r2SCAN predicts that Al replacing Si at the coincidence-lattice interface between Si-terminated CoSi₂(111) and β-Si₃N₄(0001) (Γ = 1/0.49 atoms/nm², 4:1 interface supercell, twisted by 0°, Si₃N₄ lattice strained -1.2% and -1.2%) (remark: not checked against measurements; an idealized interface, with no sites tried inside the Si3N4; depends on the coverage, as the cell is narrow; the fracture surfaces are metastable; holds only for this coverage, as the guest rebuilds the face; includes a transfer of charge that parted faces wouldn't have) has a ΔE_seg (substitutional site in bulk CoSi₂ → Si₃N₄ fracture surface, < 0 if bound) of -0.41 eV.